First-principles data

When a Zn atom (bonded to 3 O; to 4 O without the defect; 2.53 Å from the defect) at an O vacancy holding two H (charge +2; as one H on metal and a hydroxyl; the missing O was bonded to 3 Zn; nearest metals Zn at 1.8 Å, Zn at 2.2 Å, Zn at 2.5 Å, Zn at 3.2 Å and In at 3.7 Å) in InGaZnO4 (amorphous, quench rate = 270 K/ps) is calculated with LAK on r2SCAN geometries (remark: such values missed their lab check; a learned potential made the glass), the ⁶⁷Zn quadrupolar coupling constant C_Q is 45.8 MHz.